Computed values

## c-BN, boron-site tungsten (WB), charge 0, 1 unpaired e⁻, defect conc. 1E20/cm³
HSE06 (partly with r²SCAN force constants) + T-matrix and Boltzmann transport results
remark: the same calculation in r2SCAN missed its lab check; leaves out scattering by the defect's spin or reorientation; from a small supercell, whose images affect the defect strongly; the force constants are rough
phonon thermal conductivity at room temperature with mean free paths limited to 20 nm by boundary scattering: 55.5 W/m·K
phonon thermal conductivity at room temperature with mean free paths limited to 100 nm by boundary scattering: 132 W/m·K
phonon thermal conductivity at room temperature with mean free paths limited to 1000 nm by boundary scattering: 218 W/m·K

## 4H-SiC:Bi (P63mc, [Bi] = 1.0×10²¹ cm⁻³, 2.08% of C sites), uncharged dopants in a regular array, each on a hexagonal site next to 4 silicon atoms, r2SCAN lattice as before doping, 3m symmetry at the dopant, SOC ignored
HSE06 on r²SCAN geometries results
remark: not checked against measurements; another form is close in energy, and other methods may prefer it; the valence band edge is ill-defined
calculated mean energy of the in-gap impurity band above the valence band maximum: 0.21 eV
calculated bottom of the impurity band in the band gap, measured from the valence band maximum: 0.09 eV
calculated upper edge of the in-gap impurity band relative to the VBM: 0.41 eV
electron filling of the in-gap dopant band: 100 %
proportion of the impurity-induced gap states residing on bismuth: 28 %
weight of the in-gap impurity band on the neighbors of Bi: 14 %

## gas-phase dissociative ionization e⁻ + InCpMe → InMe + Cp⁺ + 2 e⁻
CCSD(T)//ωB97X-D3(BJ) results
remark: not checked against measurements
thermochemical threshold at 0 K: 9.58 eV

## NiSi [Pnma], Zn on Si's site, rich limits set by the pure elements or spontaneous vacancies, ignoring other compounds
RPBE on r²SCAN geometries results
remark: not checked against measurements
E_sol(Zn), Ni-rich, μ_Zn = E_bulk(Zn): -0.46 eV
E_sol(Zn), Si-rich, μ_Zn = E_bulk(Zn): 0.47 eV

## one Xe atom on free-standing graphene with a ten-atom hole (two fused rings) whose 8 rim atoms each carry one H
RPBE-D3(0) on r²SCAN+rVV10 geometries results
remark: r2SCAN+rVV10 missed its lab check on the few such cases measured; partly strain, at r2SCAN+rVV10's lattice constant
ETS − E_sheet − E_gas for permeation: 0.32 eV
diffusion barrier through the sheet, starting from the physisorption site: 0.49 eV

## gaseous Ni(CO)2(CNMe), name: dicarbonyl(methyl isocyanide)nickel
PBE0-D3(BJ)//ωB97X-D3(BJ) results
remark: not checked against measurements; the double hybrid and the other functionals disagree
vertical IE: 7.29 eV
adiabatic ionisation energy: 6.77 eV

## RuAl [Pm-3m], Al vacancy
DFT (r2SCAN) results
remark: not checked against measurements; its lowest form is Ru vacancy plus Ru on Al's site; uses lower magnetic states in which it wasn't relaxed
binding energy Eb (Ru vacancy and Ru on Al's site, energy released on pairing): -0.02 eV

## monoclinic P21/c phase of HfO2 with 25% of its cations replaced by Zr plane by plane in adjacent cation planes normal to a of the polar phase, relaxed lattice, Hf24Zr8O64 simulation cell
r²SCAN+rVV10 results
remark: not checked against measurements
arithmetic mean of the Voigt and Reuss bulk moduli: 186 GPa
shear modulus (Voigt–Reuss–Hill average): 102 GPa

## GaAs [#216], ordered Sc-for-Ga substitution (1 per 8 Ga sites), cell formula Ga7ScAs8, SG F-43m, charge 0, tensile axis [111], other σij = 0
DFT (r2SCAN) results
remark: not checked against measurements; earlier instabilities weren't tested
ideal tensile strength (ITS, first local maximum in true stress): 10.7 GPa
engineering strain at the peak of the tensile stress–strain curve: 14.1 %
change in ideal tensile strength relative to the pure host: -18.8 %

## first transition state in the aqueous cleavage of the Si-C bond of Si(OH)3-CH2SiH3 (a cluster model of SiC or SiCO) by OH⁻, no further explicit waters, etchant at 1 mol/L, associative path; at this point: Si-O forms
ωB97M-V/SMD//B3LYP-D4 results
WBI(Si–C_leaving): 0.74
net atomic charge of the silicon centre from intrinsic atomic orbitals: 1.81 e
IAO atomic charge on the departing C atom: -1.13 e
Wiberg bond index (WBI) for the incipient Si–O bond: 0.20

## zinc-blende SiGe [F-43m], interstitial Si, an ordered alloy, charge -1, spin 1/2, about C1 symmetry, nucleus: Si with 4 Ge at 2.38 to 2.40 Å, 5.17 Å from the atom with the most spin, the lower in isotropic coupling's size of 2 such
DD-PBE0 on HSE06 geometries results
remark: the state is in doubt; probably depends on the cell's size; the isotropic part lacks core polarization
isotropic hyperfine interaction with the ²⁹Si nucleus: -41.1 MHz
A_dip(²⁹Si) (A∥ = A_iso + 2A_dip): -0.51 MHz

## SiI2CH2CHCH2(ads) → SiICH2CHCH2(ads) + I(ads) on Ni-terminated δ-Ni2Si(100) (axes b < a < c)
harmonic transition-state theory on rev-vdW-DF2 results
remark: this method missed its lab check on barriers
log10 kf(200 °C) in s⁻¹: 12.1
log10 kf(300 °C) in s⁻¹: 12.1
log10 kf(400 °C) in s⁻¹: 12.2
log10 of the reverse rate constant in s⁻¹ at 300 °C, per site at unit coverages: 9.4

## amorphous In-Ga-Zn-O (In:Ga:Zn = 5:1:6), Zn atom (bonded to 4 O; 2.59 Å from the defect) at interstitial H (charge -1; as a hydroxyl; nearest metals Zn at 2.1 Å, In at 2.4 Å, Zn at 2.5 Å, Zn at 2.6 Å and Zn at 2.9 Å)
DFT (r2SCAN) results
remark: such values missed their lab check; a learned potential made the glass; the structure isn't a minimum in HSE06; it may ionize in a larger cell; metals trap two of the electrons, and in HSE06 such forms are almost never as stable as charge +1; includes a lasting rearrangement of the glass
C_Q (e²qQ/h) of ⁶⁷Zn: -24.6 MHz
η (EFG): 0.58

## anion bond dissociation (CrS⁻ → S + Cr⁻, gas phase)
ωB97M-V//ωB97X-D3(BJ) results
remark: not checked against measurements
D(0 K): 4.20 eV

## (112) surface of tetragonal (P42/nmc) HfO2, indexed on the primitive cell, with water at a chemical potential of -1.5 eV from a free molecule's energy at 0 K, lowest termination found
r²SCAN+rVV10 results
remark: not checked against measurements
water coverage: 2.7 H2O per nm²

## the gas-phase dissociative ionization e⁻ + ZrH2F → ZrH2 + F⁺ + 2 e⁻
B2GP-PLYP-D3(BJ)//ωB97X-D3(BJ) results
remark: not checked against measurements
thermochemical threshold at 0 K: 24.31 eV